compound  symmetry  system  theory  remark  ²⁷Al CQ [MHz]  Voronoi spin population of the atom [electrons]
alpha-Al2O3  R-3c  Os on Al's site, charge +2, spin 3/2, about C3 symmetry, nucleus: Al with 6 O at 1.80 to 2.07 Å, 2.9 Å from the atom with the most spin, mean of 3 alike  DD-PBE0 on HSE06 geometries  -  -3.67  0.003
wurtzite AlN  P63mc  vanadium (V, which isn't a vacancy) on Al's site, charge +1, spin 1/2, about Cs symmetry, nucleus: Al with 4 N at 1.87 to 1.92 Å, 3.14 Å from the atom with the most spin, mean of 2 alike  r²SCAN on HSE06 geometries  sensitive to the k-mesh  4.03  0.004